DFT results

* H/4H-SiC(000-1) at a coverage of one H on every surface C site, etch step (*Si)3CH + HF(g) + HF(g) → (*Si)3CF + HF(g) + H2(g) (HF replacing H, with a second HF as the proton's relay), supercell cross-section 0.98 nm²: r²SCAN+rVV10 (remark: on the hexagonally stacked one of this polytype's two terraces) ZPVE correction to ΔE_coads of the two molecules in the pre-reaction state 0.12 eV, zero-point energy correction to the reaction energy from separated reactants to separated products -0.20 eV
* β-Si3N4(0001) with NH2 and NH coverages of 6.0 and 6.0 nm⁻², etch step (*N)2(*NH)Zr(NH2) + HF(g) + H2O(g) → (*N)2(*NH)ZrF + H2O(g) + NH3(g) (HF replacing NH2, with H2O as the proton's relay; Zr in place of the reacting Si atom; the site also has a dative bond to *NH), supercell cross-section 1.50 nm²: r²SCAN+rVV10 (remark: a proton is already shared or passed in the adsorbed state) ZPVE correction to ΔE_coads of the two molecules in the pre-reaction state 0.21 eV